We ran r²SCAN on an O atom (bonded to 1 In and 2 Ga; 1.70 Å from the defect) at interstitial H (charge +1; as a hydroxyl; nearest metals Ga at 2.5 Å, Zn at 2.5 Å, Zn at 2.7 Å, Ga at 2.8 Å and Ga at 3.0 Å) in InGaZnO4 in the amorphous state (remark: not checked against measurements; a learned potential made the glass; includes a lasting rearrangement of the glass; without the cell's charged background, about 0.2 eV higher per unit of positive charge; with the core hole its sign may differ) and found that its O 1s BE shift (initial state only) vs. mean O BE of the defect-free film is 0.32 eV and its O 1s binding energy shift without final-state effects, relative to the same atom in the absence of the defect is 0.53 eV.

When an O atom (bonded to 2 In and 2 Zn; 3.45 Å from the defect) at interstitial H (charge +1; as a hydroxyl; nearest metals In at 2.3 Å, In at 2.5 Å, In at 2.6 Å, Ga at 2.6 Å and In at 3.2 Å) in a-InGaZnO (In:Ga:Zn = 5:1:3) is calculated with r²SCAN (remark: not checked against measurements; a learned potential made the glass; without the cell's charged background, about 0.2 eV higher per unit of positive charge; with the core hole its sign may differ), the O 1s BE shift (initial state only) vs. mean O BE of the defect-free film is -0.17 eV and the O 1s binding energy shift without final-state effects, relative to the same atom in the absence of the defect is 0.01 eV.

We ran r²SCAN on an O atom (bonded to 2 In and 2 Zn; 2.85 Å from the defect) (the lower in shift of 2 such) at an O vacancy holding two H (charge 0; as two H on metals; the missing O was bonded to 4 In; nearest metals In at 2.3 Å, In at 2.6 Å, In at 2.6 Å, In at 2.8 Å and Zn at 3.0 Å) in amorphous In-Zn oxide (In:Zn = 1:2) (remark: not checked against measurements; a learned potential made the glass; with the core hole its sign may differ) and found that its O 1s BE shift (initial state only) vs. mean O BE of the defect-free film is 0.21 eV and its O 1s binding energy shift without final-state effects, relative to the same atom in the absence of the defect is 0.09 eV.

We ran r²SCAN on an O atom (bonded to 2 In and 1 Ga; to 1 In and 2 Ga without the defect; 2.96 Å from the defect) at interstitial H (charge +1; as a hydroxyl; nearest metals Ga at 2.3 Å, Ga at 2.3 Å, Ga at 2.5 Å, Ga at 2.9 Å and In at 3.2 Å) in indium gallium oxide (amorphous, 1 In per 1 Ga) (remark: not checked against measurements; a learned potential made the glass; without the cell's charged background, about 0.2 eV higher per unit of positive charge; with the core hole its sign may differ) and found that its O 1s BE shift (initial state only) vs. mean O BE of the defect-free film is -0.38 eV and its O 1s binding energy shift without final-state effects, relative to the same atom in the absence of the defect is -0.01 eV.

When an O atom (bonded to 1 In, 1 Ga and 1 Zn; 2.46 Å from the defect) at an O vacancy holding two H (charge +2; as one H on metal and a hydroxyl; the missing O was bonded to 3 In and 1 Zn; nearest metals Zn at 1.8 Å, In at 2.1 Å, In at 2.4 Å, In at 2.4 Å and Ga at 3.8 Å) in a-InGaZnO (In:Ga:Zn = 2:1:1) is calculated with r²SCAN (remark: not checked against measurements; a learned potential made the glass; without the cell's charged background, about 0.2 eV higher per unit of positive charge; with the core hole its sign may differ), the O 1s BE shift (initial state only) vs. mean O BE of the defect-free film is -0.02 eV and the O 1s binding energy shift without final-state effects, relative to the same atom in the absence of the defect is 0.20 eV.

We ran r²SCAN on an O atom (bonded to 2 In, 1 Ga and 1 Zn; 3.20 Å from the defect) at interstitial H (charge -1; as a hydroxyl; nearest metals Zn at 2.3 Å, Zn at 2.5 Å, Zn at 2.7 Å, In at 2.7 Å and In at 2.8 Å) in a-InGaZnO (In:Ga:Zn = 4:2:3) (remark: not checked against measurements; a learned potential made the glass; it may ionize in a larger cell; metals trap two of the electrons, and in HSE06 such forms are almost never as stable as charge +1; without the cell's charged background, about 0.2 eV higher per unit of positive charge; with the core hole its sign may differ) and found that its O 1s BE shift (initial state only) vs. mean O BE of the defect-free film is -0.16 eV and its O 1s binding energy shift without final-state effects, relative to the same atom in the absence of the defect is 0.22 eV.

When an O atom (bonded to 3 Ga; 3.37 Å from the defect) at an O vacancy holding two H (charge 0; as two H on metals; the missing O was bonded to 4 Ga; nearest metals Ga at 1.8 Å, Ga at 2.1 Å, Ga at 2.2 Å, Ga at 2.3 Å and Ga at 3.2 Å) in amorphous Ga2O3 is calculated with r²SCAN (remark: not checked against measurements; a learned potential made the glass; with the core hole its sign may differ), the O 1s BE shift (initial state only) vs. mean O BE of the defect-free film is -0.10 eV and the O 1s binding energy shift without final-state effects, relative to the same atom in the absence of the defect is 0.18 eV.

When an O atom (bonded to 2 In and 1 Ga; to 3 In and 1 Ga without the defect; 3.85 Å from the defect) at interstitial H (charge +1; as a hydroxyl; nearest metals In at 2.5 Å, In at 2.7 Å, In at 2.7 Å, In at 2.9 Å and In at 3.0 Å) in amorphous In-Ga oxide (In:Ga = 3:1) is calculated with r²SCAN (remark: not checked against measurements; a learned potential made the glass; includes a lasting rearrangement of the glass; without the cell's charged background, about 0.2 eV higher per unit of positive charge; with the core hole its sign may differ), the O 1s BE shift (initial state only) vs. mean O BE of the defect-free film is -0.07 eV and the O 1s binding energy shift without final-state effects, relative to the same atom in the absence of the defect is -0.58 eV.

We ran r²SCAN on an O atom (bonded to 1 In and 3 Zn; 3.68 Å from the defect) at an O vacancy (charge +2; the missing O was bonded to 1 In, 1 Ga and 2 Zn; nearest metals Zn at 1.8 Å, In at 2.3 Å, Zn at 2.5 Å, Zn at 3.0 Å and Ga at 3.1 Å) in amorphous In-Ga-Zn oxide (In:Ga:Zn = 1:1:2) (remark: not checked against measurements; a learned potential made the glass; includes a lasting rearrangement of the glass; without the cell's charged background, about 0.2 eV higher per unit of positive charge; with the core hole its sign may differ) and found that its O 1s BE shift (initial state only) vs. mean O BE of the defect-free film is -0.27 eV and its O 1s binding energy shift without final-state effects, relative to the same atom in the absence of the defect is -0.07 eV.

When an O atom (bonded to 2 In, 1 Ga and 1 Zn; 2.68 Å from the defect) at an O vacancy (charge +2; the missing O was bonded to 2 In, 1 Ga and 1 Zn; nearest metals In at 2.0 Å, Zn at 2.2 Å, Ga at 2.3 Å, In at 2.7 Å and Zn at 3.3 Å) in a-InGaZnO (In:Ga:Zn = 1:3:6) is calculated with r²SCAN (remark: not checked against measurements; a learned potential made the glass; includes a lasting rearrangement of the glass; without the cell's charged background, about 0.2 eV higher per unit of positive charge; with the core hole its sign may differ), the O 1s BE shift (initial state only) vs. mean O BE of the defect-free film is 0.05 eV and the O 1s binding energy shift without final-state effects, relative to the same atom in the absence of the defect is 0.57 eV.

We ran r²SCAN on an O atom (bonded to 2 In and 2 Zn; 2.57 Å from the defect) at an O vacancy holding one H (charge -1; as H on metal; the missing O was bonded to 1 In and 3 Zn; nearest metals Zn at 1.8 Å, Zn at 2.1 Å, In at 2.2 Å, Zn at 2.4 Å and Zn at 3.3 Å) in indium zinc oxide (amorphous, 1 In per 1 Zn) (remark: not checked against measurements; a learned potential made the glass; it may ionize in a larger cell; metals trap two of the electrons, and in HSE06 such forms are almost never as stable as charge +1; without the cell's charged background, about 0.2 eV higher per unit of positive charge; with the core hole its sign may differ) and found that its O 1s BE shift (initial state only) vs. mean O BE of the defect-free film is 0.01 eV and its O 1s binding energy shift without final-state effects, relative to the same atom in the absence of the defect is 0.01 eV.

We ran r²SCAN on an O atom (bonded to 3 In; 3.55 Å from the defect) at an O vacancy (charge 0; the missing O was bonded to 3 In and 1 Zn; nearest metals In at 1.9 Å, In at 2.0 Å, In at 2.4 Å, Zn at 2.7 Å and Ga at 3.6 Å) in a-InGaZnO (In:Ga:Zn = 4:1:1) (remark: not checked against measurements; a learned potential made the glass; it may ionize in a larger cell; with the core hole its sign may differ) and found that its O 1s BE shift (initial state only) vs. mean O BE of the defect-free film is -0.04 eV and its O 1s binding energy shift without final-state effects, relative to the same atom in the absence of the defect is -0.04 eV.

When an O atom (bonded to 1 In and 3 Zn; 3.85 Å from the defect) at interstitial H (charge -1; as a hydroxyl; nearest metals Zn at 2.2 Å, Zn at 2.3 Å, In at 2.5 Å, In at 2.6 Å and In at 2.6 Å) in indium zinc oxide (amorphous, 1 In per 3 Zn) is calculated with r²SCAN (remark: not checked against measurements; a learned potential made the glass; it may ionize in a larger cell; metals trap two of the electrons, and in HSE06 such forms are almost never as stable as charge +1; includes a lasting rearrangement of the glass; without the cell's charged background, about 0.2 eV higher per unit of positive charge; with the core hole its sign may differ), the O 1s BE shift (initial state only) vs. mean O BE of the defect-free film is -0.04 eV and the O 1s binding energy shift without final-state effects, relative to the same atom in the absence of the defect is -0.02 eV.

We ran r²SCAN on an O atom (bonded to 1 Ga and 3 Zn; 3.17 Å from the defect) at interstitial H (charge +1; as a hydroxyl; nearest metals Ga at 2.4 Å, Zn at 2.5 Å, Zn at 2.5 Å, Zn at 2.6 Å and Zn at 2.8 Å) in gallium zinc oxide (amorphous, 1 Ga per 2 Zn) (remark: not checked against measurements; a learned potential made the glass; includes a lasting rearrangement of the glass; without the cell's charged background, about 0.2 eV higher per unit of positive charge; with the core hole its sign may differ) and found that its O 1s BE shift (initial state only) vs. mean O BE of the defect-free film is 0.31 eV and its O 1s binding energy shift without final-state effects, relative to the same atom in the absence of the defect is -0.10 eV.

We ran r²SCAN on an O atom (bonded to 1 In and 2 Ga; 2.67 Å from the defect) at an O vacancy (charge 0; the missing O was bonded to 4 Ga; nearest metals Ga at 1.3 Å, Ga at 1.6 Å, Ga at 2.3 Å, Ga at 2.3 Å and Ga at 3.4 Å) in amorphous In-Ga oxide (In:Ga = 1:5) (remark: not checked against measurements; a learned potential made the glass; with the core hole its sign may differ) and found that its O 1s BE shift (initial state only) vs. mean O BE of the defect-free film is -0.47 eV and its O 1s binding energy shift without final-state effects, relative to the same atom in the absence of the defect is 0.24 eV.

When an O atom (bonded to 3 In; 2.56 Å from the defect) at an O vacancy holding two H (charge +2; as one H on metal and a hydroxyl; the missing O was bonded to 4 In; nearest metals In at 2.1 Å, In at 2.2 Å, In at 2.3 Å, In at 2.6 Å and In at 3.6 Å) in indium gallium oxide (amorphous, 2 In per 1 Ga) is calculated with r²SCAN (remark: not checked against measurements; a learned potential made the glass; without the cell's charged background, about 0.2 eV higher per unit of positive charge; with the core hole its sign may differ), the O 1s BE shift (initial state only) vs. mean O BE of the defect-free film is 0.05 eV and the O 1s binding energy shift without final-state effects, relative to the same atom in the absence of the defect is 0.30 eV.

When an O atom (neighbours Zn at 1.83 Å (which has 3 O), Ga at 1.93 Å (5 O), In at 2.07 Å (5 O); 2.55 Å from the defect) at interstitial H (charge -1; as H on metal; nearest metals Zn at 1.7 Å, Ga at 1.8 Å, In at 2.6 Å, Ga at 3.2 Å and Zn at 3.2 Å) in amorphous In-Ga-Zn oxide (In:Ga:Zn = 3:1:2) is calculated with r²SCAN (remark: not checked against measurements; a learned potential made the glass; usually not the lowest form at this charge; without the cell's charged background, about 0.2 eV higher per unit of positive charge; with the core hole its sign may differ), the O 1s BE shift (initial state only) vs. mean O BE of the defect-free film is -0.73 eV and the O 1s binding energy shift without final-state effects, relative to the same atom in the absence of the defect is -0.57 eV.

We ran r²SCAN on an O atom (neighbours In at 2.04 Å (which has 5 O), In at 2.14 Å (5 O), In at 2.18 Å (5 O), In at 2.19 Å (6 O); 3.24 Å from the defect) at an O vacancy holding one H (charge +1; as H on metal; the missing O was bonded to 3 In; nearest metals In at 2.0 Å, In at 2.2 Å, In at 2.5 Å, In at 3.2 Å and In at 3.7 Å) in amorphous In2O3 (remark: not checked against measurements; a learned potential made the glass; without the cell's charged background, about 0.2 eV higher per unit of positive charge; with the core hole its sign may differ) and found that its O 1s BE shift (initial state only) vs. mean O BE of the defect-free film is 0.34 eV and its O 1s binding energy shift without final-state effects, relative to the same atom in the absence of the defect is 0.20 eV.

We ran r²SCAN on an O atom (bonded to 2 Ga and 1 Zn; 3.52 Å from the defect) at interstitial H (charge -1; as a hydroxyl; nearest metals Ga at 2.3 Å, Zn at 2.4 Å, Ga at 2.5 Å, Ga at 2.6 Å and Ga at 2.7 Å) in amorphous Ga-Zn oxide (Ga:Zn = 5:1) (remark: not checked against measurements; a learned potential made the glass; metals trap two of the electrons, and in HSE06 such forms are almost never as stable as charge +1; includes a lasting rearrangement of the glass; without the cell's charged background, about 0.2 eV higher per unit of positive charge; with the core hole its sign may differ) and found that its O 1s BE shift (initial state only) vs. mean O BE of the defect-free film is 0.01 eV and its O 1s binding energy shift without final-state effects, relative to the same atom in the absence of the defect is -0.17 eV.

We ran r²SCAN on an O atom (bonded to 1 In and 2 Ga; 1.86 Å from the defect) at interstitial H (charge +1; as a hydroxyl; nearest metals Ga at 2.6 Å, In at 2.6 Å, Ga at 2.7 Å, In at 2.8 Å and In at 3.0 Å) in a-InGaZnO (In:Ga:Zn = 2:3:1) (remark: not checked against measurements; a learned potential made the glass; without the cell's charged background, about 0.2 eV higher per unit of positive charge; with the core hole its sign may differ) and found that its O 1s BE shift (initial state only) vs. mean O BE of the defect-free film is 0.37 eV and its O 1s binding energy shift without final-state effects, relative to the same atom in the absence of the defect is 0.09 eV.

When an O atom (bonded to 3 In; 3.15 Å from the defect) at an O vacancy holding one H (charge +1; as H on metal; the missing O was bonded to 2 In, 1 Ga and 1 Zn; nearest metals Ga at 1.9 Å, Zn at 2.5 Å, In at 2.7 Å, In at 3.1 Å and In at 3.6 Å) in a-InGaZnO (In:Ga:Zn = 3:2:1) is calculated with r²SCAN (remark: not checked against measurements; a learned potential made the glass; without the cell's charged background, about 0.2 eV higher per unit of positive charge; with the core hole its sign may differ), the O 1s BE shift (initial state only) vs. mean O BE of the defect-free film is -0.19 eV and the O 1s binding energy shift without final-state effects, relative to the same atom in the absence of the defect is 0.10 eV.

When an O atom (bonded to 3 In and 1 Zn; to 2 In and 1 Zn without the defect; 1.91 Å from the defect) at an O vacancy holding one H (charge -1; as H on metal; the missing O was bonded to 2 In and 1 Zn; nearest metals In at 1.6 Å, In at 2.1 Å, In at 2.2 Å, Zn at 2.6 Å and Zn at 3.1 Å) in a-InGaZnO (In:Ga:Zn = 3:1:1) is calculated with r²SCAN (remark: not checked against measurements; a learned potential made the glass; it may ionize in a larger cell; metals trap two of the electrons, and in HSE06 such forms are almost never as stable as charge +1; without the cell's charged background, about 0.2 eV higher per unit of positive charge; with the core hole its sign may differ), the O 1s BE shift (initial state only) vs. mean O BE of the defect-free film is -0.27 eV and the O 1s binding energy shift without final-state effects, relative to the same atom in the absence of the defect is 0.07 eV.

We ran r²SCAN on an O atom (bonded to 2 Ga and 1 Zn; 3.46 Å from the defect) at an O vacancy (charge 0; the missing O was bonded to 3 Ga; nearest metals Ga at 1.6 Å, Ga at 1.7 Å, Ga at 2.4 Å, Ga at 2.8 Å and Ga at 3.2 Å) in a-InGaZnO (In:Ga:Zn = 1:4:1) (remark: not checked against measurements; a learned potential made the glass; with the core hole its sign may differ) and found that its O 1s BE shift (initial state only) vs. mean O BE of the defect-free film is 0.08 eV and its O 1s binding energy shift without final-state effects, relative to the same atom in the absence of the defect is -0.03 eV.

When an O atom (of a hydroxyl; neighbours Ga at 2.06 Å (which has 5 O), Zn at 2.09 Å (5 O), Zn at 2.10 Å (4 O); H at 0.992 Å; 0.99 Å from the defect) at interstitial H (charge -1; as a hydroxyl; nearest metals Zn at 2.5 Å, Ga at 2.5 Å, In at 2.8 Å, Zn at 2.8 Å and In at 3.0 Å) in a-InGaZnO (In:Ga:Zn = 2:2:1) is calculated with r²SCAN (remark: not checked against measurements; a learned potential made the glass; metals trap two of the electrons, and in HSE06 such forms are almost never as stable as charge +1; without the cell's charged background, about 0.2 eV higher per unit of positive charge; with the core hole its sign may differ), the O 1s BE shift (initial state only) vs. mean O BE of the defect-free film is 0.62 eV and the O 1s binding energy shift without final-state effects, relative to the same atom in the absence of the defect is 0.33 eV.

We ran r²SCAN on an O atom (bonded to 1 In and 2 Ga; 3.21 Å from the defect) at an O vacancy (charge 0; the missing O was bonded to 1 In and 2 Ga; nearest metals Ga at 1.5 Å, Ga at 1.6 Å, In at 2.7 Å, Zn at 3.3 Å and In at 3.5 Å) in a-InGaZnO (In:Ga:Zn = 1:3:2) (remark: not checked against measurements; a learned potential made the glass; with the core hole its sign may differ) and found that its O 1s BE shift (initial state only) vs. mean O BE of the defect-free film is 0.05 eV and its O 1s binding energy shift without final-state effects, relative to the same atom in the absence of the defect is -0.20 eV.